Simulation summary

## Y/V-codoped Hf0.5Zr0.5O2 in the antipolar Pbca phase, 9.38 cation% Y and 9.38 cation% V, stress-free, one quasi-random Hf13Zr13Y3V3O64 cell
r²SCAN+rVV10 results
effective CN of Y: 6.8
average bond distance of Y to its bonded neighbors: 2.262 Å
effective CN of Hf: 6.8
average bond distance of Hf to its bonded neighbors: 2.131 Å
effective CN of Zr: 6.7
average bond distance of Zr to its bonded neighbors: 2.143 Å

## yttrium and vanadium co-doped o-HfO2 (Pbcn), dopant contents 3.12% Y and 3.12% V of cation sites, stress-free, one quasi-random Hf30YVO64 cell
r²SCAN+rVV10 results
effective CN of Y: 5.8
average bond distance of Y to its bonded neighbors: 2.222 Å
effective CN of Hf: 5.8
average bond distance of Hf to its bonded neighbors: 2.078 Å
effective CN of V: 4.9
average bond distance of V to its bonded neighbors: 1.847 Å

## cation-anion co-doped Hf0.5Zr0.5O2 (Y on 12.5% of metal sites, F on 6.25% of anion sites) in the antipolar orthorhombic Pbca phase, stress-free, one quasi-random Hf14Zr14Y4O60F4 cell
r²SCAN+rVV10 results
effective CN of Y: 6.9
average bond distance of Y to its bonded neighbors: 2.257 Å
effective CN of Hf: 6.8
average bond distance of Hf to its bonded neighbors: 2.135 Å
effective CN of Zr: 6.8
average bond distance of Zr to its bonded neighbors: 2.150 Å

## antipolar orthorhombic (Pbca) Hf0.5Zr0.5O2 with Y on 6.25% of the cation sites and Ta on 6.25% of the cation sites, clamped to the polar phase's (001) plane at 0% biaxial strain, in its own lowest orientation, one quasi-random Hf14Zr14Y2Ta2O64 cell
r²SCAN+rVV10 results
effective CN of Y: 6.8
average bond distance of Y to its bonded neighbors: 2.260 Å
effective CN of Hf: 6.8
average bond distance of Hf to its bonded neighbors: 2.135 Å
effective CN of Zr: 6.8
average bond distance of Zr to its bonded neighbors: 2.147 Å

## polar orthorhombic (Pca21) Hf0.5Zr0.5O2 with Y on 12.5% of the cation sites and compensating vacancies on 3.12% of the O sites, clamped to the polar phase's (111) plane at +2% biaxial strain, in its own lowest orientation, one quasi-random Hf14Zr14Y4O62 cell
r²SCAN+rVV10 results
remark: the best-oriented polar phase is strongly distorted
effective CN of Y: 6.6
average bond distance of Y to its bonded neighbors: 2.296 Å
effective CN of Hf: 6.5
average bond distance of Hf to its bonded neighbors: 2.133 Å
effective CN of Zr: 6.4
average bond distance of Zr to its bonded neighbors: 2.147 Å

## vacancy-compensated Y-doped rocksalt ZnO (Y on 4.17% and vacancies on 2.08% of all cation sites), stress-free, one quasi-random Zn45Y2O48 cell
r²SCAN+rVV10 results
effective CN of Y: 5.9
average bond distance of Y to its bonded neighbors: 2.230 Å
effective CN of Zn: 5.9
average bond distance of Zn to its bonded neighbors: 2.129 Å
effective CN of O: 5.8
average bond distance of O to its bonded neighbors: 2.132 Å